First-principles data

## ordered In0.4Al0.6P (C2)
PBEsol results
longitudinal speed of sound in a polycrystal: 6.160 km/s
transverse speed of sound in a polycrystal: 3.389 km/s
elastic Debye temperature: 400.0 K

## indium phosphide, (110)-oriented surface, 10.4 Å thick
HSE12s results
remark: doubtful: it includes the strain energy of another functional's geometry
surface energy: 0.7 J/m2
experiment: surface energy = 0.86 J/m² (single crystal, (110) face, indentation bend fracture)

## calcium yttrium telluride (CaY2Te3) (P-3m1)
PBEsol results
volume: 29 Å³/atom

## Ag3 Na1 O14 Te4 (C2/m)
N12 results
remark: doubtful: it includes the strain energy of another functional's geometry
energy of mixing from Ag2Te2O7 and Na2Te2O7 in the Imma structure: -1.907 meV/atom

## PoBiBr (P3m1)
PET-MAD-S 1.6+D3(BJ) (machine-learned potential) results
bulk modulus: 24 GPa

## Sc7In intermetallic (Fm-3m), substitutional Hf on the Sc site (next to 2 In and 10 Sc), 1 in every 28 substituted
r2SCAN results
substitution energy: 0.3 eV

## copper mercury tin telluride (Cu2HgSnTe4) (I-42m)
HSE06 results
theoretical widest gap near the Fermi level: 0.519 eV
theoretical gap between filled and empty levels: 0.519 eV

## ordered LiBa0.5Ca0.5P (P-3m1), (11-20)-oriented surface, 4.4 Å thick
r2SCAN results
surface energy: 0.7 J/m2

## Ti2Pt9Ge (P4/mmm), Cu substituting for Pt (site 1 of 4), 1 in 18
HSEsol results
density of states within about 0.4 eV of the Fermi level: 0.292 states/eV per atom

## NiCu5 intermetallic (C2/m)
LDA results
density of states within about 0.2 eV of the Fermi level: 0.443 states/eV per atom

## ilmenite-type zinc metasilicate (R-3), substitutional W on the Si site, 1 in every 8 substituted
r2SCAN results
net spin moment of the cell: 2 μB

## Y2C3N6 (C2/m)
OFR2 results
theoretical widest gap near the Fermi level: 2.453 eV
theoretical gap between filled and empty levels: 2.453 eV